Computed values

Compound & Space group & Functional & Result \\
\hline
C2 Nb1 Ti2 & C2/c & r2SCAN & minimum Ti–C interatomic distance 2.11 Å; minimum Nb–C interatomic distance 2.12 Å \\
Sb2 Se3 & C2/m & r²SCAN+rVV10 & minimum Sb–Se interatomic distance 2.63 Å \\
double perovskite La$_2$MgRhO$_6$ & - & r2SCAN & minimum Rh–O interatomic distance 1.98 Å; minimum Mg–O interatomic distance 2.04 Å; minimum La–O interatomic distance 2.41 Å \\
KTl2NbO4 & Pmn21 & r²SCAN+rVV10 & minimum Nb–O interatomic distance 1.84 Å; minimum Tl–O interatomic distance 2.40 Å; minimum K–O interatomic distance 2.59 Å \\
Al4 C4 Hf1 & P$\bar{3}$m1 & r2SCAN & minimum Al–C interatomic distance 1.92 Å; minimum Hf–C interatomic distance 2.34 Å \\
Ca2 Cu2 Ge2 La1 & R$\bar{3}$m & r²SCAN+rVV10 & minimum Cu–Ge interatomic distance 2.44 Å; minimum Ca–Cu interatomic distance 3.05 Å; minimum La–Ge interatomic distance 3.20 Å \\
Na2IrH7 & C2/c & r²SCAN+rVV10 & minimum Ir–H interatomic distance 1.59 Å; minimum Na–H interatomic distance 2.25 Å \\
Al2 C3 V5 & R$\bar{3}$m & r2SCAN & minimum V–C interatomic distance 1.99 Å; minimum V–Al interatomic distance 2.73 Å \\
SrFeB & P4/nmm & r²SCAN+rVV10 & minimum Fe–B interatomic distance 1.99 Å; minimum Sr–Fe interatomic distance 3.13 Å \\
Cl4 Ga1 I1 Sn1 & C2/m & r²SCAN+rVV10 & minimum Ga–Cl interatomic distance 2.17 Å; minimum Sn–Cl interatomic distance 2.87 Å; minimum Sn–I interatomic distance 2.92 Å \\
Al2 N1 Ti6 & P$\bar{3}$m1 & r2SCAN & minimum Ti–N interatomic distance 2.07 Å; minimum Ti–Al interatomic distance 2.87 Å \\
Nb1 O7 V2 & Pa$\bar{3}$ & r2SCAN & minimum V–O interatomic distance 1.71 Å; minimum Nb–O interatomic distance 1.98 Å \\
As2 S1 Sc3 & P$\bar{3}$m1 & r2SCAN & minimum Sc–As interatomic distance 2.68 Å; minimum Sc–S interatomic distance 2.69 Å \\
Ge1 O4 Zr1 & I4$_1$/a & r2SCAN & minimum Ge–O interatomic distance 1.77 Å; minimum Zr–O interatomic distance 2.14 Å \\
Ag2 Na1 & Fd$\bar{3}$m & r2SCAN & smallest silver–silver separation d$_{min}$ 2.80 Å; minimum Na–Ag interatomic distance 3.28 Å \\
titanite-type MnSi$_2$O$_5$ & - & r²SCAN+U & minimum Si–O interatomic distance 1.62 Å; minimum Mn–O interatomic distance 2.08 Å \\
Eu1 H2 N1 O5 & P2$_1$ & r²SCAN+rVV10 & minimum H–O interatomic distance 0.97 Å; minimum N–O interatomic distance 1.22 Å; minimum Eu–O interatomic distance 2.35 Å \\
orpiment (As$_2$S$_3$) & - & r²SCAN+rVV10 & minimum As–S interatomic distance 2.25 Å \\
LuHI2 & P63/mmc & r²SCAN+rVV10 & minimum Lu–H interatomic distance 2.25 Å; minimum Lu–I interatomic distance 3.06 Å \\
YBiO3 & Pnma & r2SCAN & minimum Bi–O interatomic distance 2.16 Å; minimum Y–O interatomic distance 2.28 Å \\
Cu1 Gd3 O6 & P$\bar{1}$ & r2SCAN & minimum Cu–O interatomic distance 1.83 Å; minimum Gd–O interatomic distance 2.23 Å \\
rock-salt ZrN & Fm-3m & r2SCAN & minimum Zr–N interatomic distance 2.29 Å \\
Bi1 S2 Sc1 & R$\bar{3}$m & r2SCAN & minimum Sc–S interatomic distance 2.56 Å; minimum Bi–S interatomic distance 2.78 Å \\
Ag2 S3 Si1 & P2$_1$/c & r2SCAN & minimum Si–S interatomic distance 2.09 Å; minimum Ag–S interatomic distance 2.52 Å \\